Simulation summary

GFN1-xTB (tight binding) gives ordered Si0.125Ge0.875 (P-43m) a Vickers hardness (empirical estimate) of 5.118 GPa, a longitudinal speed of sound in a polycrystal of 4.991 km/s, a transverse speed of sound in a polycrystal of 2.702 km/s and an elastic Debye temperature of 311.3 K.

DFT (LDA) gives InBBi2 (R3m) a volume of 26 Å³/atom.

DFT-PBE predicts that B2 ruthenium monosilicide has a lattice constant a of 2.936 Å, a density of 8.472 g/cm³, a mean distance to the nearest neighbour of 2.543 Å, a shortest distance from Si to its first shell of neighbours of 2.543 Å and a longest distance from Si to its first shell of neighbours of 2.543 Å. Experimentally, it has a = 2.909 Å (CsCl type) and a density of 8.5 g/cm³ (β, B2).

non-SCC DFTB (tight binding) gives 2H-SiC (P63mc) (-1.5% biaxial strain in the (0001) plane) a lowest optical phonon at the zone centre (negative if imaginary) of 277.6 cm⁻¹.

PET-OMat-S (machine-learned potential) predicts that FeAu2Ni (P4/mmm) (remark: not the ground state) has a lowest optical phonon at the zone centre (negative if imaginary) of 76.87 cm⁻¹.

SevenNet-0 (machine-learned potential) gives CdMnS2 (cadmium manganese sulfide) (P3m1) (remark: not the ground state) a lowest optical phonon at the zone centre (negative if imaginary) of 54.18 cm⁻¹.

PBE0@PBE predicts that Na2H2SbI (Pm) has a calculated band gap of 1.8 eV.

DFT-PBEsol predicts that K5CuSb2 (potassium copper antimonide) (R-3m) has a volume of 35 Å³/atom.